Task: estimate the rev-vdW-DF2 result for H adatom on Ir(111) precovered with 5.8 CH3C per nm² (in-plane cell area 1.03 nm²).
Answer: shortest H–Ir bond length between adsorbate and surface 1.61 Å